First-principles data

| Crystal | Case | Functional | Bond length from Ti to F [Å] | Shortest bond length from Ti to hydroxide [Å] | Longest bond length from Ti to hydroxide [Å] | Shortest bond length from Ti to water [Å] | Longest bond length from Ti to water [Å] |
|---|---|---|---|---|---|---|---|
| aqueous [TiF(OH)3(H2O)2] | distorted octahedral, singlet | B3LYP-D4/C-PCM with no outer waters | 1.873 | 1.831 | 1.875 | 2.280 | 2.376 |